First-principles data

formula & case & theory & remark & surface stress component parallel to the 5.18 Å lattice vector (positive = tensile) [N/m] & surface stress f⊥ (perpendicular to the 5.18 Å cell edge, positive for tension) [N/m] & shear surface stress along the 5.18 Å cell edge (absolute value) [N/m] \\
\hline
a free-standing (100) film of 7 cation layers cut from monoclinic (P21/c) HfO2 & bare & r2SCAN+rVV10 & not checked against measurements & 1.94 & 1.85 & 2.76 \\